DFT results

[DFT-r2SCAN] ordered K0.2Na0.8Br in Immm: calculated smallest valence-to-conduction band gap at the same k-point = 4.874 eV
[rVV10] C34H20F4O2 in P-1, at 4.5 GPa: calculated smallest valence-to-conduction band gap at the same k-point = 0.895 eV
[DFT-HSE06] Mg2Ba2Sb3 in C2/m: calculated smallest valence-to-conduction band gap at the same k-point = 0.810 eV
[r2SCAN+D3(BJ)] C7H3IN4 in P21, at 1.5 GPa: calculated smallest valence-to-conduction band gap at the same k-point = 2.797 eV
[r2SCAN0] SiCl4 in I-43m: calculated smallest valence-to-conduction band gap at the same k-point = 8.797 eV
[LAK] In4Sr3O9 in R32: calculated smallest valence-to-conduction band gap at the same k-point = 2.396 eV
[DD-RSH-CAM] CsBrF2 in R-3m: calculated smallest valence-to-conduction band gap at the same k-point = 8.202 eV
[DD-r2SCANH] Mg6GeO8 in Fm-3m: calculated smallest valence-to-conduction band gap at the same k-point = 8.041 eV
[mBEEF] HgAg2GeS2Se2 in Fmm2: calculated smallest valence-to-conduction band gap at the same k-point = 0.339 eV
[DFT-PBEsol] wurtz-kesterite ZnAg2SiS4, at 3 GPa: calculated smallest valence-to-conduction band gap at the same k-point = 1.882 eV [measured: ZnAg2SiS4 (Pc) at ambient pressure: optical gap = 3.28 eV]
[HSE12s] In4GaAsSb4 in Cm: calculated smallest valence-to-conduction band gap at the same k-point = 0.304 eV
[optB86b-vdW] C2H10N2O5 in P21212: calculated smallest valence-to-conduction band gap at the same k-point = 3.409 eV
[DFT-HSE06] PbCdTl2S4 in I-42m: calculated smallest valence-to-conduction band gap at the same k-point = 1.528 eV, mh* (harmonic average over directions) = 0.534 mₑ
[DFT-PBEsol] half-Heusler PtTiGe in F-43m: calculated smallest valence-to-conduction band gap at the same k-point = 1.795 eV
[mBJ] MgAl2HfO6 in R3: calculated smallest valence-to-conduction band gap at the same k-point = 7.308 eV
[GLLB-SC] vacancy-ordered double perovskite Cs2TeBr6: calculated smallest valence-to-conduction band gap at the same k-point = 3.708 eV